Calculated properties

rhombohedral Sb2Te3 (space group R-3m), +1.6% uniaxial strain along [1-100], other dimensions held
functional: HSE06+D3(BJ)
remark: doubtful: the gap is so narrow that the bands may be crossed or inverted
calculated direct gap Eg,dir: 0.128 eV

Ti2N2Se (space group P-3m1)
functional: HSE06 hybrid DFT
density of states within about 0.2 eV of the Fermi energy: 0.054 states/eV per atom